Simulation summary

r2SCAN+rVV10//rev-vdW-DF2 predicts that star-C4 adsorbed on Ru(0001) (star-C4: three bare carbon atoms around a fourth) (remark: the same calculation in rev-vdW-DF2 missed its lab check) has a formation energy with CH₄(g) and H₂(g) as reference states of 6.64 eV. r2SCAN+rVV10//rev-vdW-DF2 gives adsorbed CH₃CHOH on Mo(110) with preadsorbed CH₂CHCHCH₂ at 1.8 per nm² (1.12 nm² cell) (remark: the same calculation in rev-vdW-DF2 missed its lab check on clean surfaces) an energy of formation from CH₄(g), H₂O(g) and H₂(g) of 1.30 eV and an adsorption energy difference from the bare surface (positive if weaker) of 0.27 eV. HSE predicts that interstitial O in amorphous InGaZnO4 of low density (5.24 g/cm³) (at a site where it rests at charge 0 as a peroxide ion, with O bonded to In at 2.14 Å, In at 2.15 Å, and O bonded to Zn at 2.04 Å, In at 2.28 Å, Fermi level at the conduction band minimum, against ½O2) (remark: a learned potential made the glass; not checked against measurements, and a related check on crystals missed; one site in one model; includes a lasting rearrangement of the glass) has a defect formation energy, q = -2 of -1.42 eV.